First-principles data

Q: What does r²SCAN give for face-centered cubic Co (no spin)?
A: The density of states within about 0.4 eV of the Fermi level is 2.029 states/eV per atom and the energy relative to the ferromagnetic start is 495.3 meV per Co atom.

Q: What does LDA give for trigonal Pb$_{2}$Si$_{4}$CGe$_{5}$ (space group P3m1) (at 1.5 GPa)?
A: The density of states within about 0.4 eV of the Fermi level is 0.345 states/eV per atom.

Task: estimate the PBE result for ZrNbMoN3 (space group P21/m) (-1% uniaxial strain along [001]).
Answer: density of states within about 0.4 eV of the Fermi level 0.204 states/eV per atom

Task: estimate the PBEsol result for rhombohedral LaIr$_{3}$ (space group R$\bar{3}$m) (+0.8% biaxial strain in the (0001) plane) (remark: doubtful: the average over energy may be far from the value at the Fermi level itself, and can even change the other way).
Answer: density of states within about 0.4 eV of the Fermi level 0.877 states/eV per atom

Task: estimate the PBEsol result for trigonal HgMn$_{5}$Se$_{2}$Te$_{4}$ (space group P3m1) (remark: doubtful).
Answer: density of states within about 0.4 eV of the Fermi level 0.397 states/eV per atom and spin polarisation near the Fermi level -32.50 %

Q: What does PBEsol give for trigonal CoPd$_{3}$Cu$_{2}$Sn$_{6}$ (space group P$\bar{3}$m1) (on the lattice of CoAu3Cu2Sn6)?
A: The density of states within about 0.4 eV of the Fermi level is 0.546 states/eV per atom.

Task: estimate the PBE result for NiPt6Ge (space group P4/mmm).
Answer: density of states within about 0.4 eV of the Fermi level 1.157 states/eV per atom

Task: estimate the PBEsol result for rhombohedral FeSe (space group R$\bar{3}$m) (on the lattice of MnSe).
Answer: density of states within about 0.4 eV of the Fermi level 1.410 states/eV per atom and largest spin moment on one atom 3.144 μB

Task: estimate the PBEsol result for monoclinic ordered Hf$_{0.125}$Ti$_{0.875}$Si (space group Pm) (-1.5% biaxial strain in the (001) plane).
Answer: density of states within about 0.4 eV of the Fermi level 0.393 states/eV per atom, energy relative to the unstrained cell 6.895 meV/atom and mean in-plane stress, positive in tension -4.560 GPa

Task: estimate the PBE result for trigonal SnSi$_{5}$C$_{3}$Ge$_{3}$ (space group P3m1) (remark: doubtful).
Answer: density of states within about 0.4 eV of the Fermi level 0.276 states/eV per atom

Q: What does PBEsol give for rhombohedral FeRu (space group R$\bar{3}$m) (remark: not the ground state)?
A: The density of states within about 0.4 eV of the Fermi level is 1.332 states/eV per atom, the spin polarisation near the Fermi level is -2.90 % and the largest spin moment on one atom is 1.645 μB.

Q: What does LAK give for monoclinic Ga$_{3}$Al$_{3}$N$_{5}$As (space group Cm)?
A: The density of states within about 0.4 eV of the Fermi level is 0.032 states/eV per atom.

Q: What does WC give for orthorhombic MoPt$_{2}$Si$_{3}$ (space group Pmc2$_{1}$)?
A: The density of states within about 0.4 eV of the Fermi level is 0.211 states/eV per atom.

Task: estimate the LDA result for cubic MnPd (space group Pm$\bar{3}$m) (on the lattice of MnHg).
Answer: density of states within about 0.4 eV of the Fermi level 0.631 states/eV per atom and largest spin moment on one atom 4.134 μB
When unstrained MnPd (CuAuI type, P4/mmm) is measured, the ordered moment is 4.4 μB (for Mn, 298 K, neutron diffraction).

Q: What does PBE give for hexagonal LaIr$_{3}$GeSi (space group P6/mmm) (-4.5% biaxial strain in the (0001) plane, other dimensions held) (remark: doubtful)?
A: The density of states within about 0.4 eV of the Fermi level is 0.289 states/eV per atom.

Q: What does PBEsol give for tetragonal Ni$_{12}$HgAl$_{3}$ (space group P4/mmm)?
A: The density of states within about 0.4 eV of the Fermi level is 0.977 states/eV per atom, the spin polarisation near the Fermi level is -34.96 % and the largest spin moment on one atom is 0.324 μB.

Q: What does LDA give for rhombohedral TaNb$_{6}$N$_{7}$ (space group R$\bar{3}$)?
A: The density of states within about 0.4 eV of the Fermi level is 0.427 states/eV per atom.

Q: What does PBEsol give for orthorhombic ZrMoN$_{2}$ (space group Pnnm)?
A: The density of states within about 0.4 eV of the Fermi level is 0.440 states/eV per atom and the energy relative to the P-3m1 order with 25% unlike pairs is -50.38 meV/atom.

Q: What does optB88-vdW give for trigonal HfWVC$_{3}$ (space group P$\bar{3}$m1)?
A: The density of states within about 0.4 eV of the Fermi level is 0.439 states/eV per atom.

Task: estimate the AM05 result for monoclinic Ti$_{3}$TaSi$_{8}$ (space group Cm) (+2.4% uniaxial strain along [010]).
Answer: density of states within about 0.4 eV of the Fermi level 0.334 states/eV per atom

Task: estimate the LDA result for trigonal Co$_{2}$Ag$_{3}$Cu$_{11}$ (space group P3m1) (-2.4% uniaxial strain along [0001]).
Answer: density of states within about 0.4 eV of the Fermi level 0.510 states/eV per atom, spin polarisation near the Fermi level -37.31 %, largest spin moment on one atom 1.503 μB, energy relative to the unstrained cell 5.278 meV/atom and uniaxial stress, positive in tension -5.837 GPa

Task: estimate the PBE result for orthorhombic TiV$_{2}$NbO$_{8}$ (space group Cmm2) (+3% shear strain between [001] and [100]).
Answer: density of states within about 0.4 eV of the Fermi level 0.372 states/eV per atom, spin polarisation near the Fermi level 93.41 %, largest spin moment on one atom 1.416 μB, energy relative to the unstrained cell 3.084 meV/atom and shear stress 3.029 GPa

Task: estimate the r²SCAN result for orthorhombic PdNiSi$_{2}$ (space group Pmm2) (-2.25% uniaxial strain along [001]).
Answer: density of states within about 0.4 eV of the Fermi level 0.252 states/eV per atom

Task: estimate the optB88-vdW result for tetragonal Ti$_{7}$C$_{3}$N$_{4}$ (space group I4mm).
Answer: density of states within about 0.4 eV of the Fermi level 0.323 states/eV per atom

Q: What does vdW-DF-C09 give for Al3B3N4P2 (space group Cm)?
A: The density of states within about 0.4 eV of the Fermi level is 0.102 states/eV per atom.

Q: What does PBE+D3(BJ) give for trigonal PtMoSe$_{3}$Te (space group P3m1)?
A: The density of states within about 0.4 eV of the Fermi level is 0.330 states/eV per atom.

Q: What does LDA give for Sn2Re2S7Se (space group P3m1)?
A: The density of states within about 0.4 eV of the Fermi level is 0.411 states/eV per atom.

Q: What does PBE give for monoclinic Ta$_{2}$N$_{2}$PCl (space group Pc) (-1% biaxial strain in the (010) plane)?
A: The density of states within about 0.4 eV of the Fermi level is 0.274 states/eV per atom, the energy relative to the unstrained cell is 2.690 meV/atom and the mean in-plane stress, positive in tension is -2.879 GPa.

Task: estimate the revTPSS result for cubic MnCd (space group Pm$\bar{3}$m).
Answer: density of states within about 0.4 eV of the Fermi level 0.571 states/eV per atom and largest spin moment on one atom 3.800 μB

Q: What does r²SCAN+SOC give for Ti8Mo4CN3 (space group P-3m1)?
A: The density of states within about 0.4 eV of the Fermi level is 0.833 states/eV per atom.

Q: What does GFN1-xTB (tight binding) give for Si6Ge5Sn (space group P3m1) (+2% uniaxial strain along [0001])?
A: The density of states within about 0.4 eV of the Fermi level is 0.107 states/eV per atom.

Q: What does PBE give for monoclinic Nb$_{2}$TiVO$_{8}$ (space group C2/m) (+3% shear strain between [010] and [001])?
A: The density of states within about 0.4 eV of the Fermi level is 0.478 states/eV per atom, the spin polarisation near the Fermi level is 56.53 %, the largest spin moment on one atom is 1.793 μB, the energy relative to the unstrained cell is 3.003 meV/atom and the shear stress is 2.843 GPa.